We ran r2SCAN-D4//ωB97X-D3(BJ) on the formation of PtO(PF3)3 and N2 from Pt(PF3)3 and N2O by gas-phase O-atom transfer (remark: the same calculation in ωB97M-V missed its lab check on activation energies; strong spin-orbit coupling is left out; a far lower saddle may exist) and found that its enthalpy of the transition state at 298 K relative to the separated reactants for step 2 of 2 on the triplet pathway is 200.5 kJ mol⁻¹.
When the bond-breaking step CH3OH* → CH2OH* + hydrogen adatom on molybdenum (110) with a preadsorbed CH2CHCHCH2 density of 1.8 nm⁻² (1.12 nm² cell) is calculated with harmonic transition-state theory on optB88-vdW//rev-vdW-DF2 (remark: the same calculation in rev-vdW-DF2 missed its lab check on clean surfaces' barriers; the layer has a lower arrangement that the search missed), the log10 of the forward rate constant in s⁻¹ at 200 °C is 4.8, the log10 of the forward rate constant in s⁻¹ at 300 °C is 6.1, the log10 of the forward rate constant in s⁻¹ at 400 °C is 7.0 and the log10 of the reverse rate coefficient in s⁻¹ per surface site at 300 °C, for unit coverages of the reacting species is 0.3.
When Au_i in zinc-blende GaAs (in its lowest form at each charge) is calculated with DFT-r2SCAN, the lowest of the three principal elastic dipole components, charge +1, Fermi level pinned to the VBM (positive = lattice dilation) is 9.1 eV, the elastic dipole tensor, middle principal component, q = +1, EF at VBM, positive if the defect expands the lattice is 11.2 eV and the largest eigenvalue of the defect force-dipole tensor at charge +1, with the Fermi level at the valence band edge (positive when the defect expands the lattice) is 11.2 eV.
When an Sc atom dissolved interstitially in amorphous La2O3 (charge +3, Fermi level at mid-gap, mean over cells' lowest sites) is calculated with PBEsol on r2SCAN geometries (remark: not checked against measurements; a learned potential made the glass; the glass settled further in some cells; this method may prefer other sites), the E_sol vs. bulk Sc is -6.07 eV and the dissolution energy with respect to a free Sc atom is -10.61 eV.
We ran transition-state theory with Eckart tunneling on PW6B95-D3(BJ)//ωB97X-D3(BJ) on the gas-phase abstraction Ir(Me-amd)(CO)2 + NH2 → Ir(CH3NC(CH3)NCH2)(CO)2 + NH3 (Me-amd: N,N'-dimethylacetamidinate) (remark: not checked against measurements; overstated, as the saddle lies below the reactants) and found that its log10 of the high-pressure-limit rate constant (cm³ molecule⁻¹ s⁻¹) at 100 °C is -12.5, its log10 of the high-pressure-limit rate constant (cm³ molecule⁻¹ s⁻¹) at 200 °C is -12.9, its log10 of the high-pressure-limit rate constant (cm³ molecule⁻¹ s⁻¹) at 300 °C is -13.2 and its log10 of the high-pressure-limit rate constant (cm³ molecule⁻¹ s⁻¹) at 400 °C is -13.3.
When the (C_Al + Si_Al) complex in corundum (Al2O3) (charge +1, spin 1/2, about C3 symmetry, nucleus: Al with 6 O at 1.82 to 2.17 Å, 3.0 Å from the atom with the most spin, mean of 3 alike) is calculated with PBEsol on HSE06 geometries, the ²⁷Al quadrupolar coupling constant is 4.90 MHz and the integrated spin magnetization in the atom's Voronoi volume is 0.004 electrons.
When Ta_i in rhombohedral BaTiO3 is calculated with DFT-HSE06 (remark: a lower state may be missing; spin-orbit coupling matters here, and is left out; less sure for a partly filled d or f shell; the host's gap is unsure; the guest may have taken a host atom's site; this method missed its lab check), the (3+/4+) CTL above the VBM is 3.30 eV and the (3+/4+) CTL below the CBM is 0.86 eV.
When the (Te_Si + Te_Si) complex in diamond cubic Si [Fd-3m] (net spin 1 μB at charge +1 and 0 μB at charge 0) is calculated with HISS (remark: depends on the cell's size; this method missed its lab check), the (0/1+) CTL above the VBM is 1.34 eV and the (0/1+) CTL below the CBM is 0.08 eV.
When the splitting of InCl2(H2O)-OIn(OH)2(H2O) (In2O3 model cluster) at the In–O bond by H2O2 (its O–O bond remaining unbroken) under aqueous conditions (3 further explicit waters, etchant at 1 mol/L, a path on which the metal first binds the new group) is calculated with PBE0-D3(BJ)/SMD//B3LYP-D4 (remark: this method missed its lab check; in ωB97M-V/SMD it lies below a neighboring minimum, so is no barrier from that side; includes the metal's uptake of water; the metal may hold too few waters; forms with a further bridge, which can be much lower, were left out), the G(TS2) − G(separated reactants) for H transfer at 25 °C is -32.7 kJ mol⁻¹.
When the reaction O-H* + O-Sn(NMe2)3* → (O)2Sn(NMe2)2* + HNMe2 (later ligand exchange; following O-H* + Sn(NMe2)4 → O-Sn(NMe2)3* + HNMe2; the grafted Sn is bonded to one O of the surface) on α-cristobalite SiO2(101) with 4.9 single silanols per nm² (1.63 nm² cell) is calculated with r2SCAN+rVV10 (remark: the saddle covers only a later part of the step), the saddle-point distance R(H···N) of the bond formed in the reaction is 1.05 Å, the saddle-point distance R(Sn···O) of the bond formed in the reaction is 3.03 Å, the saddle-point distance R(O···H) of the bond broken in the reaction is 1.63 Å and the saddle-point distance R(Sn···N) of the bond broken in the reaction is 2.20 Å.
We ran r2SCAN+rVV10 on a surface Ti atom (bonded to 5 O, and to I of the adsorbate; 0.8 Å below the adsorbate-free surface's top heavy atom) beside reacted SiH2I2 (split into H2ISi (on O and Ti) and I (on Ti)) on clean (101)-oriented anatase-type TiO2 surface (coverage 0.86 per nm²) (remark: other products may be lower) and found that its length of the shortest titanium–oxygen bond is 1.81 Å, its length of the longest titanium–oxygen bond is 2.06 Å and its length of the Ti-I bond to the adsorbed species is 3.22 Å.
We ran rev-vdW-DF2 + harmonic transition-state theory on outward diffusion of H at the N-terminated ε-TaN(10-11) surface (1.2 H atoms/nm², from its most stable site up to 2.15 Å deep to that on the surface, no tunneling) (remark: not checked against measurements) and found that its log10 k (k in s⁻¹) at 200 °C is 12.9, its log10 k (k in s⁻¹) at 300 °C is 12.9 and its log10 k (k in s⁻¹) at 400 °C is 13.0.